Computed values

- Be1 Mg1 O2 [Pna21], at T = 300 K: r²SCAN κ_lat (a axis) 21 W/m·K, lattice thermal conductivity along the b axis 24 W/m·K, lattice part of the thermal conductivity along c 26 W/m·K